Computed values

Crystal	Symmetry	Method	Incompressibility [GPa]
Sc2ON	C2/c	r2SCAN	201
BaAgIn	C2/m	r2SCAN	29
AgZnCr4Se8	F-43m	r2SCAN	75
hexagonal Ta2CP	P63/mmc	r2SCAN	252
Li2CoCl4	P2/m	r2SCAN+U	28
monoclinic AuS	C2/m	r2SCAN+rVV10	34
ekanite (Ca2ThSi8O20)	-	r2SCAN	127
tetragonal NiIr4	I4/m	r2SCAN	338
tetragonal Ag6GaSb	P4/mmm	r2SCAN	92
tetragonal Sc2Ni3P4	P-4m2	r2SCAN	153
tetragonal Ti3In2Al	P4/mmm	r2SCAN	108
hexagonal Y3Mg3Ag2Ga	P-62m	r2SCAN	62
tetragonal Sr2InGe2	P4/mbm	r2SCAN	43
monoclinic Mn5Fe2	C2/c	r2SCAN	92
tetragonal Hf2Pd2Cu2InAl	P-4m2	r2SCAN	153
tetragonal Hf3TiCu2	P4mm	r2SCAN	127